Simulation summary

When Mn₂TaTe₆ (C2/m, No. 12) is calculated with r²SCAN+SOC, the m_L(Mn) with the spin axis along [−0.90 0 1] is 0.060 Bohr magnetons and the m_L(Ta) with the spin axis along [−0.90 0 1] is -0.032 Bohr magnetons.

We ran r²SCAN+SOC on NbMnGaC (P3̄m1, No. 164) and found that its orbital moment per Mn atom (M ∥ c) is 0.022 Bohr magnetons, its orbital moment per Ga atom (M ∥ c) is 0.000 Bohr magnetons, its orbital moment of Mn for a-axis magnetisation is 0.019 Bohr magnetons and its orbital moment of Ga for a-axis magnetisation is -0.002 Bohr magnetons.